Computed values

When Mn at a substitutional site (MnGe) in diamond-cubic germanium (at the measured lattice, charge -1, spin 2, about Cs symmetry, nucleus: Ge with 3 Ge at 2.43 to 2.45 Å and 1 Mn at 2.50 Å, 2.5 Å from the atom with the most spin) is calculated with PBEsol on HSE06 geometries (remark: the isotropic part lacks core polarization), the isotropic hyperfine coupling A_iso of the ⁷³Ge nucleus is 8.91 MHz and the ⁷³Ge axial hyperfine parameter b (defined by A∥ = a + 2b) is 1.51 MHz.
When an Y substitutional on Ge (YGe) in quartz-type germanium dioxide (charge 0, spin 1/2, about C1 symmetry, nucleus: Ge with 4 O at 1.74 Å, 3.69 Å from the atom with the most spin) is calculated with r2SCAN on HSE06 geometries (remark: a lower, rearranged state exists; the isotropic part lacks core polarization), the isotropic hyperfine coupling A_iso of the ⁷³Ge nucleus is 0.84 MHz and the ⁷³Ge axial hyperfine parameter b (defined by A∥ = a + 2b) is -0.06 MHz.